4H-carborundum, chlorine-on-carbon substitution adjacent to a titanium-on-silicon substitution, 4H polytype, charge +1, spin 1, on the quasi-cubic site of C and the quasi-cubic site of Si, about Cs symmetry, nucleus: Cl with 3 Si at 2.24 to 2.57 Å and 1 Ti at 2.41 Å, part of the defect, 2.41 Å from the atom with the most spin | DD-PBE0 on HSE06 geometries (remark: the ground state is unsure; the isotropic part lacks core polarization) | ³⁵Cl isotropic hyperfine coupling constant 40.0 MHz | axial part b of the chlorine-35 hyperfine interaction (where A∥ = a + 2b) 0.59 MHz
monoclinic zirconium(IV) oxide, chlorine-on-oxygen substitution adjacent to a hafnium-on-zirconium substitution, charge 0, spin 1/2, on the O site with 3 Zr at a mean 2.09 Å, about C1 symmetry, nucleus: Cl with 1 Hf at 2.42 Å, 2 Zr at 2.44 to 2.59 Å and 3 O at 2.65 to 2.70 Å, part of the defect, 2.44 Å from the atom with the most spin | r2SCAN on HSE06 geometries (remark: the isotropic part lacks core polarization; in a test radical the isotropic part was over 25% off the all-electron value) | ³⁵Cl isotropic hyperfine coupling constant -1.82 MHz | axial part b of the chlorine-35 hyperfine interaction (where A∥ = a + 2b) 0.35 MHz
beta-Ga2O3 (C2/m), Cl on O's site next to Li on Ga's site, charge +1, spin 1, on the Ga site with 4 O at a mean 1.84 Å and the O site with 3 Ga at a mean 1.91 Å, about Cs symmetry, nucleus: Cl with 1 Li at 2.24 Å and 2 Ga at 2.35 Å, part of the defect, 3.01 Å from the atom with the most spin | PBEsol on HSE06 geometries (remark: the isotropic part lacks core polarization; in a test radical the isotropic part was over 25% off the all-electron value) | ³⁵Cl isotropic hyperfine coupling constant 0.87 MHz | axial part b of the chlorine-35 hyperfine interaction (where A∥ = a + 2b) 2.55 MHz